amorphous HfO₂ with 6.7 OH groups/nm², surface Hf atom (bonded to 6 O, and to O of the adsorbate; 3.2 Å below the adsorbate-free surface's top heavy atom; one of 3 alike) beside intact adsorbed Hf(OMe)4, coverage = 0.84/nm2 by HSE06 ΔSCF on r2SCAN+rVV10 geometries (remark: its lab check passed, but had no case like this; one small patch, and a learned potential made the glass; its calibration, in a metal, may not carry over; less sure for a transition metal in a compound) -> Hf 4f7/2 binding energy (referenced to the vacuum level of the adsorbate-free surface, calibrated to one measured line) 20.75 eV
Ge(001)-(2×1) with all other surface sites capped by Cl, reaction SiH2Cl2(g) → SiH2Cl* + Cl* (dissociative adsorption) at the two atoms of one dimer (bare Ge and bare Ge), 2.56 nm² surface cell by r2SCAN+rVV10 (remark: this method missed its lab check on barriers) -> surface reaction barrier from the adsorbed reactant, E_act 0.61 eV, transition state energy with respect to the isolated reactants -0.11 eV, reverse barrier 1.32 eV, overall energy barrier (largest rise from any state to a later one) 0.61 eV
attack by water, facilitated by aqueous H₂PO₄⁻, that cleaves the Si–N linkage of a Si(NHSiH₃)₃-NH₂ cluster representing silicon nitride, extra explicit waters: 3, etchant: 1 M, mechanism: associative by ωB97M-V/C-PCM//B3LYP-D4 (remark: this method missed its lab check; ωB97M-V's Si-N barriers are far below those from measured etch rates) -> largest free energy barrier at 25 °C measured from the reactants or any preceding on- or off-pathway minimum 54.6 kJ/mol, log₁₀(k_TST/s⁻¹) per bond (25 °C, [etchant] = 1 M) 3.2
reaction Zn(OH)(g) + e⁻ → Zn⁺(g) + OH(g) + 2e⁻ by PBE0-D3(BJ)//ωB97X-D3(BJ) (remark: not checked against measurements) -> minimum energy thermochemically required for the reaction at 0 K 11.07 eV
the gas-phase dissociative ionization e⁻ + SeH(NEtMe) → Se(NEtMe) + H⁺ + 2 e⁻ by PBE0-D3(BJ)//ωB97X-D3(BJ) (remark: not checked against measurements) -> minimum energy thermochemically required for the reaction at 0 K 16.25 eV
alpha-quartz silicon dioxide, Sn_Si-V_O, charge -1, spin 1/2, about C1 symmetry, nucleus: O with 2 Si at 1.61 to 1.62 Å, 3.35 Å from the atom with the most spin by HSE06 -> integrated p spin density inside the atomic PAW sphere 0.005 electrons
bare Mo(110), surface Mo atom (bonded to 10 Mo, and to C and O of the adsorbate; 0.1 Å above the adsorbate-free surface's top heavy atom) beside reacted CO2 (split into O (on Mo) and CO (on Mo)), coverage 0.89 per nm² by r2SCAN ΔSCF on r2SCAN+rVV10 geometries (remark: other products may be lower) -> Mo 3d5/2 core-level binding energy (CLBE, Fermi-level reference, aligned to one measured peak) 227.78 eV, Mo 3d5/2 chemical shift referenced to the substrate's own Mo 3d5/2 line -0.12 eV, Mo 3d5/2 XPS shift due to initial-state effects, measured from the substrate's own peak 0.04 eV, final-state relaxation term in BE(Mo 3d5/2) − BE(substrate Mo 3d5/2) -0.16 eV
Zr5CuSb3 (P63/mcm), r2SCAN structure by HSE06 + Boltzmann transport with a constant mean free path (remark: the same calculation in r2SCAN missed its lab check; so anisotropic that a polycrystal's value can lie far from the mean) -> effective carrier density derived from the magnitude of the averaged Hall coefficient at 295 K 1.54 ×10²² cm⁻³, Hall mobility μH at 295 K per nanometer of mean free path 1.71 cm2/V·s